r2SCAN run on trigonal CoPdNi (No. 156) finished: density of states within about 0.4 eV of the Fermi energy = 1.003 states/eV per atom, degree of spin polarisation around E_F = -70.20 %, maximum local spin moment = 2.089 Bohr magnetons
PBE run on orthorhombic TaNbW4 (No. 65), 1 + 1 superlattice finished: density of states within about 0.4 eV of the Fermi energy = 0.476 states/eV per atom